DFT results

| Compound | Symmetry | Theory | Bulk modulus B0 [GPa] |
|---|---|---|---|
| BAsSe4 | I-4, #82 | r2SCAN+rVV10 | 30 |
| SrAgZn2Al | Imm2, #44 | r²SCAN | 59 |
| CH6N8O5 | P21/m, #11 | r2SCAN+rVV10 | 22 |
| mullite-type PrMn2O5 | - | r2SCAN+U | 167 |
| IrPtBi4 | P2/m, #10 | r2SCAN+rVV10 | 63 |
| Ti3Rh4Cu | P4/mmm, #123 | r²SCAN | 208 |
| Mg2Pt | I4/mcm, #140 | r²SCAN | 76 |
| NiMnS3 | R-3, #148 | r²SCAN | 92 |
| SrCa2LaS4 | P2/m, #10 | r²SCAN | 64 |
| Ca4SnS5 | I4/mmm | r²SCAN | 61 |
| BaLa3Ru | Pmmm, #47 | r²SCAN | 21 |
| FePdAl2 | P4/mmm | r²SCAN | 148 |